Simulation summary

Formula  Symmetry  Theory  Remark  Result
RhICl2  C2/m, #12  r2SCAN+rVV10 shifted to the HSE06 gap  -  computed onset above band gap 0.39 eV; onset of direct absorption at 10 per μm 2.84 eV; direct absorption at 589 nm 0.00 per μm; efficiency of an ideal solar cell 0.5 μm thick by direct absorption 10.8 %
Mo2EuTlO8  Pbcn, #60  r2SCAN shifted to the HSE06 gap  -  computed onset above band gap 0.16 eV; onset of direct absorption at 10 per μm 6.04 eV; direct absorption at 589 nm 0.00 per μm; efficiency of an ideal solar cell 0.5 μm thick by direct absorption 7.9 %
Ga3In2P3S3  Pmm2, #25  r2SCAN shifted to the HSE06 gap  -  computed onset above band gap 0.57 eV; onset of direct absorption at 10 per μm 3.55 eV; direct absorption at 589 nm 0.00 per μm; efficiency of an ideal solar cell 0.5 μm thick by direct absorption 9.6 %
BiSe2  C2/m, #12  r2SCAN+rVV10 shifted to the HSE06 gap  -  computed onset above band gap 0.06 eV; onset of direct absorption at 10 per μm 1.72 eV; direct absorption at 589 nm 25 per μm; efficiency of an ideal solar cell 0.5 μm thick by direct absorption 30.5 %
Cu2BiLaO2Se2  P4mm, #99  r2SCAN shifted to the HSE06 gap  -  computed onset above band gap 0.05 eV; onset of direct absorption at 10 per μm 2.46 eV; direct absorption at 589 nm 4.7 per μm; efficiency of an ideal solar cell 0.5 μm thick by direct absorption 29.4 %
AlNa2KP2  Ibam, #72  r2SCAN+rVV10 shifted to the HSE06 gap  -  computed onset above band gap 0.43 eV; onset of direct absorption at 10 per μm 2.71 eV; direct absorption at 589 nm 0.0064 per μm; efficiency of an ideal solar cell 0.5 μm thick by direct absorption 14.0 %
(CH3NH3)2KRuBr6  P-3m1, #164  r2SCAN+rVV10 shifted to the HSE06 gap  -  computed onset above band gap 0.13 eV; onset of direct absorption at 10 per μm 2.30 eV; direct absorption at 589 nm 1.4 per μm; efficiency of an ideal solar cell 0.5 μm thick by direct absorption 9.1 %
BaNbO2N  P4/mmm  r2SCAN shifted to the HSE06 gap  -  computed onset above band gap 0.19 eV; onset of direct absorption at 10 per μm 1.67 eV; efficiency of an ideal solar cell 0.5 μm thick by direct absorption 26.6 %
MoSe6ICl6  P-1, #2  r2SCAN+U+rVV10 shifted to the HSE06 gap  -  computed onset above band gap 0.02 eV; onset of direct absorption at 10 per μm 1.21 eV; direct absorption at 589 nm 7.6 per μm; efficiency of an ideal solar cell 0.5 μm thick by direct absorption 28.9 %
AgFr2Cl5  I4mm, #107  r2SCAN+rVV10 shifted to the HSE06 gap  -  computed onset above band gap 0.25 eV; onset of direct absorption at 10 per μm 1.30 eV; direct absorption at 589 nm 0.35 per μm; efficiency of an ideal solar cell 0.5 μm thick by direct absorption 23.3 %
NaGeOsO5  C2/c, #15  r2SCAN shifted to the HSE06 gap  -  computed onset above band gap 0.07 eV; onset of direct absorption at 10 per μm 2.43 eV; direct absorption at 589 nm 0.00 per μm; efficiency of an ideal solar cell 0.5 μm thick by direct absorption 14.2 %
Lu4O4Se3  Amm2, #38  r2SCAN shifted to the HSE06 gap  -  computed onset above band gap 0.46 eV; onset of direct absorption at 10 per μm 2.33 eV; direct absorption at 589 nm 0.013 per μm; efficiency of an ideal solar cell 0.5 μm thick by direct absorption 13.4 %
MnRb2SbF6  I4/mmm, #139  r2SCAN+U shifted to the HSE06 gap  -  computed onset above band gap 0.39 eV; onset of direct absorption at 10 per μm 2.80 eV; direct absorption at 589 nm 0.00 per μm; efficiency of an ideal solar cell 0.5 μm thick by direct absorption 10.0 %
KCs3OBr2  Immm, #71  r2SCAN+rVV10 shifted to the HSE06 gap  -  computed onset above band gap 1.27 eV; onset of direct absorption at 10 per μm 5.77 eV; direct absorption at 589 nm 0.14 per μm; efficiency of an ideal solar cell 0.5 μm thick by direct absorption 6.7 %
Ca4Sb3  Pbam, #55  r2SCAN+rVV10 shifted to the HSE06 gap  -  computed onset above band gap 0.81 eV; onset of direct absorption at 10 per μm 1.99 eV; direct absorption at 589 nm 18 per μm; efficiency of an ideal solar cell 0.5 μm thick by direct absorption 12.5 %
LuTeBr  Pmmn  r2SCAN+rVV10 shifted to the HSE06 gap  -  computed onset above band gap 1.04 eV; onset of direct absorption at 10 per μm 3.17 eV; direct absorption at 589 nm 0.00 per μm; efficiency of an ideal solar cell 0.5 μm thick by direct absorption 3.6 %
ZrSeS  Pmn21  r2SCAN+rVV10 shifted to the HSE06 gap  -  computed onset above band gap 0.60 eV; onset of direct absorption at 10 per μm 2.17 eV; direct absorption at 589 nm 6.1 per μm; efficiency of an ideal solar cell 0.5 μm thick by direct absorption 16.9 %
Bi2S3  C2/m, #12  r2SCAN shifted to the HSE06 gap + SOC  -  computed onset above band gap 0.53 eV; onset of direct absorption at 10 per μm 1.67 eV; direct absorption at 589 nm 27 per μm; efficiency of an ideal solar cell 0.5 μm thick by direct absorption 15.5 %
Br5AsF6  C2/c, #15  r2SCAN+rVV10 shifted to the HSE06 gap  -  computed onset above band gap 0.32 eV; onset of direct absorption at 10 per μm 3.42 eV; direct absorption at 589 nm 0.00 per μm; efficiency of an ideal solar cell 0.5 μm thick by direct absorption 4.7 %
BeK2Cs2As2  R-3m, #166  r2SCAN+rVV10 shifted to the HSE06 gap  -  computed onset above band gap 0.66 eV; onset of direct absorption at 10 per μm 2.67 eV; direct absorption at 589 nm 0.14 per μm; efficiency of an ideal solar cell 0.5 μm thick by direct absorption 11.6 %
TiNa2CsBr6  P1, #1  r2SCAN+U+rVV10 shifted to the HSE06 gap  -  computed onset above band gap 0.20 eV; onset of direct absorption at 10 per μm 4.30 eV; direct absorption at 589 nm 0.00 per μm; efficiency of an ideal solar cell 0.5 μm thick by direct absorption 2.7 %
CuVP2O8  P21/m, #11  r2SCAN shifted to the HSE06 gap  -  computed onset above band gap 0.04 eV; onset of direct absorption at 10 per μm 3.33 eV; direct absorption at 589 nm 0.00 per μm; efficiency of an ideal solar cell 0.5 μm thick by direct absorption 7.4 %
Tl4SmDy3S8  R-3m  r2SCAN+rVV10 shifted to the HSE06 gap  4f levels left out  computed onset above band gap 1.16 eV; onset of direct absorption at 10 per μm 3.73 eV; direct absorption at 589 nm 0.00 per μm; efficiency of an ideal solar cell 0.5 μm thick by direct absorption 2.0 %
IrWSe4  Cm  r2SCAN+rVV10 shifted to the HSE06 gap  -  computed onset above band gap 0.08 eV; onset of direct absorption at 10 per μm 1.38 eV; direct absorption at 589 nm 14 per μm; efficiency of an ideal solar cell 0.5 μm thick by direct absorption 30.5 %
PuSc2Ag2S6  C2/m, #12  r2SCAN shifted to the HSE06 gap  -  computed onset above band gap 0.20 eV; onset of direct absorption at 10 per μm 2.72 eV; direct absorption at 589 nm 6.2 per μm; efficiency of an ideal solar cell 0.5 μm thick by direct absorption 25.8 %
CoLa4O8  C2/c, #15  r2SCAN+U shifted to the HSE06 gap  -  computed onset above band gap 0.25 eV; onset of direct absorption at 10 per μm 3.16 eV; direct absorption at 589 nm 0.00 per μm; efficiency of an ideal solar cell 0.5 μm thick by direct absorption 6.3 %
Mn3Zn2LiO8  C2/m, #12  r2SCAN+U shifted to the HSE06 gap  -  computed onset above band gap 0.58 eV; onset of direct absorption at 10 per μm 3.81 eV; direct absorption at 589 nm 0.00 per μm; efficiency of an ideal solar cell 0.5 μm thick by direct absorption 8.8 %
Ag3SbF12  P-1, #2  r2SCAN shifted to the HSE06 gap  -  computed onset above band gap 0.22 eV; onset of direct absorption at 10 per μm 1.81 eV; efficiency of an ideal solar cell 0.5 μm thick by direct absorption 23.0 %
CsNpTiS4  P-1  r2SCAN+rVV10 shifted to the HSE06 gap  -  computed onset above band gap 0.02 eV; onset of direct absorption at 10 per μm 2.63 eV; direct absorption at 589 nm 0.00 per μm; efficiency of an ideal solar cell 0.5 μm thick by direct absorption 12.9 %
Zn3Ba2As2O2  I4/mmm, #139  r2SCAN shifted to the HSE06 gap  -  computed onset above band gap 0.21 eV; onset of direct absorption at 10 per μm 2.94 eV; direct absorption at 589 nm 3.7 per μm; efficiency of an ideal solar cell 0.5 μm thick by direct absorption 24.4 %
VMnF6  P-1, #2  r2SCAN+U shifted to the HSE06 gap  -  computed onset above band gap 0.02 eV; onset of direct absorption at 10 per μm 2.50 eV; direct absorption at 589 nm 0.00 per μm; efficiency of an ideal solar cell 0.5 μm thick by direct absorption 12.2 %
SnGe7Te8  R3m, #160  r2SCAN+rVV10 shifted to the HSE06 gap  -  computed onset above band gap 0.25 eV; onset of direct absorption at 10 per μm 1.13 eV; direct absorption at 589 nm 100 per μm; efficiency of an ideal solar cell 0.5 μm thick by direct absorption 15.0 %